Formula  Symmetry  experiment  Method  Theoretical electronic band gap [eV]
Hf2Ta2O9  P-1  -  HSE06  4.8
Li2SrSnSe4  I-42m  -  HSEsol  2.6
BaSr3NiO5  R3m  -  r²SCAN+U  3.0
Li3N  Fm-3m  Li3N (P6/mmm): band gap = 2.2 eV (300 K)  HSE06  5.0